compound; space group; case; method; result
Sr2CuAl; #160; fixed Sr2PtAl cell; r2SCAN; "density of states within about 0.2 eV of the Fermi level 0.908 states/eV per atom; mean Fermi velocity 3.340 10⁵ m/s"
B2 VRu; -; -; PBEsol; "density of states within about 0.2 eV of the Fermi level 1.593 states/eV per atom; mean Fermi velocity 3.049 10⁵ m/s; shear modulus (Hill average) 88.45 GPa; Young's modulus (Hill average) 239.8 GPa; elastic constant C11 361.6 GPa; elastic constant C12 234.9 GPa"